Simulation summary

crystal & space group & system & functional & remark & result \\
\hline
crystalline borazine (BNH$_2$) & - & at 2 GPa & rVV10 & - & lowest zone-centre optic mode frequency (negative when imaginary) 64.86 cm^-1 \\
VAg$_2$ intermetallic & Cmcm & - & DFT-PBEsol & doubtful & mean nearest-neighbour distance 2.772 Å; a 8.355 Å; average nearest-neighbor distance at the 10-coordinate Ag site 2.823 Å \\